| formula | symmetry | functional | result |
|---|---|---|---|
| CaGeSeO₆ | No. 149 | HISS+SOC | theoretical minimum direct energy gap 6.626 eV; shear modulus (VRH average) 74.86 GPa; Hill Young's modulus EH 190.2 GPa; c11 342.0 GPa; c12 136.2 GPa; c13 60.68 GPa |
| ordered ZnSe₀.₈Te₀.₂ | No. 119 | HSEsol | theoretical minimum direct energy gap 2.022 eV |